Calculated properties

MACE-MPA-0 (machine-learned potential) gives a 2D sheet of BaSnO₂ an average in-plane Young's modulus Y2D of 28.46 N/m.
r2SCAN gives a 2D sheet of elemental bismuth an average in-plane Young's modulus Y2D of 26.98 N/m.
PET-MAD-S 1.6 (machine-learned potential) predicts that a sheet of CdI2 has an average in-plane Young's modulus Y2D of 22.83 N/m.
vdW-DF-cx gives a 2D sheet of arsenic an average in-plane Young's modulus Y2D of 38.88 N/m.